DFT results

* triclinic H5As2PO10 in P-1: PBEsol+D3(BJ) (remark: doubtful: it includes the strain energy of another functional's geometry) mixing energy relative to H5As3O10 and H5P3O10 in the P-1 structure 36.33 meV/atom